crystal, system, functional, remark, mean optical permittivity
"Gd,Ge-codoped m-ZrO2 (P21/c), 6.25% Gd and 3.12% Ge per cation site, compensating V_O on 1.56% of O sites", "relaxed lattice parameters and positions (zero stress), one Zr29Gd2GeO63 SQS, no configurational averaging", HSE06 hybrid DFT, not checked against measurements, 4.41
tetragonal (P42/nmc) ZrO2 with C on 6.25% of the cation sites, "stress-free, one quasi-random Zr30C2O64 cell", DFT-LDA, "not checked against measurements; the tetragonal cell is distorted, and is tetragonal only on average", 5.34
tetragonal (P42/nmc) ZrO2 with Sn on 3.12% of the cation sites and uncompensated vacancies on 3.12% of the O sites, "stress-free, one quasi-random Zr31SnO62 cell", r2SCAN meta-GGA, not checked against measurements, 5.41
polar orthorhombic (Pca21) HfO2 with W on 12.5% of the cation sites and compensating vacancies on 6.25% of the cation sites, "stress-free, one quasi-random Hf26W4O64 cell", DFT-LDA, not checked against measurements, 5.32
t-ZrO2:Sr (P42/nmc) with 3.12% Sr on the cation sublattice and 1.56% charge-compensating V_O on the O sublattice, "on a (111) polar-phase template at -2% epitaxial strain, in its own energetically favored orientation, one Zr31SrO63 quasirandom configuration", DFT (PBEsol), "not checked against measurements; the tetragonal cell is distorted, and is tetragonal only on average", 5.44
"lanthanum–silicon co-doped tetragonal HfO2 (P42/nmc), on 6.25% and 3.12% of cation sites respectively, with 1.56% of O sites vacant as compensation", "relaxed lattice parameters and positions (zero stress), one Hf29La2SiO63 SQS, no configurational averaging", HSE06 hybrid DFT, "not checked against measurements; the tetragonal cell is distorted, and is tetragonal only on average; the cell is held, and may deform if free", 4.34
polar o-HfO2 with 6.25% of the cations replaced by Co and 3.12% of the O sites left vacant as compensation, "relaxed lattice parameters and positions (zero stress), one Hf30Co2O62 SQS, no configurational averaging", HSE06 hybrid DFT, not checked against measurements, 4.35
"polar orthorhombic (Pca21) HfO2 with Al on 6.25% of the cation sites and compensating vacancies on 1.56% of the O sites, with the dopants filling adjacent cation planes in turn, normal to the polar phase's c axis", "stress-free, Hf30Al2O63 cell", HSE06 hybrid DFT, not checked against measurements, 4.32
aluminum- and gadolinium-doped Pca2_1 Hf0.5Zr0.5O2 with the two dopants on 6.25% and 6.25% of the cation sites respectively and 3.12% of the O sites vacant for charge compensation, "relaxed lattice parameters and positions (zero stress), one Hf14Zr14Al2Gd2O62 SQS, no configurational averaging", r2SCAN+rVV10, not checked against measurements, 4.74
"Ge-substituted ZrO2 (monoclinic, P21/c) with a Ge cation fraction of 12.5%", "relaxed lattice parameters and positions (zero stress), one Zr28Ge4O64 SQS, no configurational averaging", HSE06 hybrid DFT, not checked against measurements; the monoclinic phase is strongly distorted, 4.43
ZrO2 in the tetragonal P42/nmc structure with La replacing 3.12% of the cations and F replacing 1.56% of the anions, "relaxed lattice parameters and positions (zero stress), one Zr31LaO63F SQS, no configurational averaging", DFT (PBEsol), not checked against measurements, 5.52
tetragonal (P42/nmc) ZrO2 with Al on 12.5% of the cation sites and Mo on 6.25% of the cation sites, "stress-free, one quasi-random Zr26Al4Mo2O64 cell", r2SCAN+rVV10, "not checked against measurements; the tetragonal cell is distorted, and is tetragonal only on average", 5.01